Computed values

With PBEsol + Landauer transport, we obtain for the fcc Ir Σ9 (221)[1-10] symmetrical tilt grain boundary containing Cu (substituting for Ir, 4.51 solute atoms per nm²) (remark: the same calculation in r2SCAN missed its lab check on pure metals' clean boundaries; may not be converged) a change in specific resistance relative to the clean grain boundary of 0.108 fΩ m², an area-normalized resistance of 0.718 fΩ m², a mean reflection coefficient for electrons of 58.7 % and a Landauer conductance per unit area of 0.8170 ×10¹⁵ S/m².
Calculations on P in the core of the Σ13 (431)[-111] STGB in FCC Cu (substituting for Cu, 1.02 solute atoms per nm²) with r2SCAN + Landauer transport (remark: this method missed its lab check on pure metals' clean boundaries; may not be converged) yield a change in specific resistance relative to the clean grain boundary of 0.081 fΩ m², an area-normalized resistance of 0.222 fΩ m², a mean reflection coefficient for electrons of 20.4 % and a Landauer conductance per unit area of 0.9200 ×10¹⁵ S/m².
With PBEsol + Landauer transport, we obtain for Si at the Σ3 (111)[1-10] symmetric tilt grain boundary (coherent twin) in fcc Al (substituting for Al, 1.21 solute atoms per nm²) (remark: the same calculation in r2SCAN missed its lab check on pure metals' clean boundaries; the solute hardly binds there; the solute's site lies off the boundary plane; may not be converged) a change in specific resistance relative to the clean grain boundary of 0.026 fΩ m², an area-normalized resistance of 0.158 fΩ m², a mean reflection coefficient for electrons of 18.9 % and a Landauer conductance per unit area of 1.194 ×10¹⁵ S/m².
With r2SCAN + Landauer transport, we obtain for S at the Σ9 (114)[1-10] symmetric tilt grain boundary in bcc W (interstitial, 4.69 solute atoms per nm²) (remark: this method missed its lab check on pure metals' clean boundaries; the solute changed the boundary's structure; may not be converged) a change in specific resistance relative to the clean grain boundary of 0.53 fΩ m², an area-normalized resistance of 1.85 fΩ m², a mean reflection coefficient for electrons of 61.7 % and a Landauer conductance per unit area of 0.3329 ×10¹⁵ S/m².
Calculations on Cu substituting for Si at the (011) twin boundary in MnP-type NiSi (3.01 solute atoms per nm²) with LAK + Landauer transport (remark: the same calculation in r2SCAN missed its lab check on pure metals' clean boundaries; the solute hardly binds there; the solute's site lies off the boundary plane; may not be converged) yield a change in specific resistance relative to the clean grain boundary of 0.62 fΩ m², an area-normalized resistance of 2.51 fΩ m², a mean reflection coefficient for electrons of 58.4 % and a Landauer conductance per unit area of 0.2328 ×10¹⁵ S/m².
With PBEsol + Landauer transport, we obtain for interstitial N at the Σ5 (310)[001] symmetric tilt grain boundary in θ-CuAl2 (1.1 solute atoms per nm²) (remark: the same calculation in r2SCAN missed its lab check on pure metals' clean boundaries; may include another fault beside the boundary; may not be converged) a change in specific resistance relative to the clean grain boundary of 0.202 fΩ m², an area-normalized resistance of 0.650 fΩ m², a mean reflection coefficient for electrons of 38.3 % and a Landauer conductance per unit area of 0.5901 ×10¹⁵ S/m².
Calculations on Zn substituting for Ni at the Σ3 (111)[1-10] symmetric tilt grain boundary in CsCl-type NiAl (3.52 solute atoms per nm²) with r2SCAN + Landauer transport (remark: this method missed its lab check on pure metals' clean boundaries; may not be converged) yield a change in specific resistance relative to the clean grain boundary of 0.109 fΩ m², an area-normalized resistance of 0.808 fΩ m², a mean reflection coefficient for electrons of 46.6 % and a Landauer conductance per unit area of 0.5768 ×10¹⁵ S/m².
With LAK + Landauer transport, we obtain for Cu substituting for Al at the Σ11 (113)[1-10] symmetric tilt grain boundary in L12 Al3Sc (1.81 solute atoms per nm²) (remark: the same calculation in r2SCAN missed its lab check on pure metals' clean boundaries; the solute hardly binds there; the solute's site lies off the boundary plane; may not be converged) a change in specific resistance relative to the clean grain boundary of 0.14 fΩ m², an area-normalized resistance of 1.92 fΩ m², a mean reflection coefficient for electrons of 52.3 % and a Landauer conductance per unit area of 0.2723 ×10¹⁵ S/m².
Calculations on C at the Σ3 (111)[1-10] symmetric tilt grain boundary (coherent twin) in fcc Rh (interstitial, 3.2 solute atoms per nm²) with r2SCAN + Landauer transport (remark: this method missed its lab check on pure metals' clean boundaries; the solute hardly binds there; the solute's site lies off the boundary plane; may not be converged) yield a change in specific resistance relative to the clean grain boundary of 0.0853 fΩ m², an area-normalized resistance of 0.159 fΩ m², a mean reflection coefficient for electrons of 26.0 % and a Landauer conductance per unit area of 1.637 ×10¹⁵ S/m².
Calculations on the symmetric [1-10] tilt boundary Σ19 (116) with Zn solute in its core in body-centred cubic Mo (substituting for Mo, 1.63 solute atoms per nm²) with r2SCAN + Landauer transport (remark: this method missed its lab check on pure metals' clean boundaries; may not be converged) yield a change in specific resistance relative to the clean grain boundary of 0.016 fΩ m², an area-normalized resistance of 0.867 fΩ m², a mean reflection coefficient for electrons of 51.7 % and a Landauer conductance per unit area of 0.5961 ×10¹⁵ S/m².
With r2SCAN + Landauer transport, we obtain for Cu_Si at the Σ3 (112)[1-10] STGB in fluorite-type CoSi2 (0.96 solute atoms per nm²) (remark: this method missed its lab check on pure metals' clean boundaries; may not be converged) a change in specific resistance relative to the clean grain boundary of 0.050 fΩ m², an area-normalized resistance of 1.76 fΩ m², a mean reflection coefficient for electrons of 58.8 % and a Landauer conductance per unit area of 0.3344 ×10¹⁵ S/m².
Calculations on W substituting for Si at the (131) twin boundary in C54 TiSi2 (1.37 solute atoms per nm², with a the shortest axis and c the longest) with LAK + Landauer transport (remark: the same calculation in r2SCAN missed its lab check on pure metals' clean boundaries; may not be converged) yield a change in specific resistance relative to the clean grain boundary of -0.020 fΩ m², an area-normalized resistance of 1.89 fΩ m², a mean reflection coefficient for electrons of 54.3 % and a Landauer conductance per unit area of 0.2869 ×10¹⁵ S/m².
Calculations on Mg at the (11-24)[1-100] symmetric tilt grain boundary in hcp Ru (substituting for Ru, 3.1 solute atoms per nm²) with LAK + Landauer transport (remark: the same calculation in r2SCAN missed its lab check on pure metals' clean boundaries; may not be converged) yield a change in specific resistance relative to the clean grain boundary of -0.019 fΩ m², an area-normalized resistance of 0.730 fΩ m², a mean reflection coefficient for electrons of 56.3 % and a Landauer conductance per unit area of 0.7715 ×10¹⁵ S/m².
With PBEsol + Landauer transport, we obtain for Ti substituting for Ru at the Σ7 (321)[-111] symmetric tilt grain boundary in CsCl-type RuAl (1.0 solute atoms per nm²) (remark: the same calculation in r2SCAN missed its lab check on pure metals' clean boundaries; may not be converged) a change in specific resistance relative to the clean grain boundary of 0.010 fΩ m², an area-normalized resistance of 1.07 fΩ m², a mean reflection coefficient for electrons of 59.5 % and a Landauer conductance per unit area of 0.5535 ×10¹⁵ S/m².